Calculations on a C atom (bonded to 2 H, C and P) of intact adsorbed BuPO3H2 on amorphous Al2O3 with 7.2 OH per nm² (coverage 0.45 per nm²) with HSE06 ΔSCF on r2SCAN+rVV10 geometries (remark: its lab check passed, but had no case like this; one small patch, and a learned potential made the glass; the surface is metastable, as it has a lower form) yield a core-level C 1s binding energy (from the vacuum level of the adsorbate-free surface, calibrated to one measured line) of 290.77 eV.

With PBEsol ΔSCF on r2SCAN+rVV10 geometries, we obtain for a C atom (bonded to 3 H and N; one of 8 alike) of intact adsorbed Sn(NMe2)4 on fluorinated monoclinic HfO2(-111), with 18.3 F per nm² (coverage 0.76 per nm²) (remark: its lab check passed, but had no case like this; the surface is metastable, as it has a lower form; a bond of the surface opens) a core-level C 1s binding energy (from the vacuum level of the adsorbate-free surface, calibrated to one measured line) of 292.45 eV.